First-principles data

Q: What does LAK on r2SCAN geometries give for an O atom (bonded to 4 In; 2.25 Å from the defect) at an O vacancy (charge 0; the missing O was bonded to 3 In; nearest metals In at 1.6 Å, In at 1.7 Å, In at 2.0 Å and In at 3.8 Å) in amorphous In-Zn oxide (In:Zn = 5:1) (remark: such values missed their lab check; a learned potential made the glass)?
A: The nuclear quadrupole coupling constant C_Q of ¹⁷O is -1.88 MHz.

Q: What does DFT-r2SCAN give for an O atom (bonded to 1 In and 2 Ga; 3.24 Å from the defect) at an O vacancy (charge 0; the missing O was bonded to 1 In and 2 Ga; nearest metals Ga at 1.7 Å, In at 1.8 Å, Ga at 2.4 Å, Ga at 3.4 Å and Ga at 3.4 Å) in amorphous In-Ga oxide (In:Ga = 1:2) (remark: such values missed their lab check; a learned potential made the glass; it may ionize in a larger cell)?
A: The nuclear quadrupole coupling constant C_Q of ¹⁷O is 4.16 MHz and the quadrupolar asymmetry parameter ηQ is 0.55.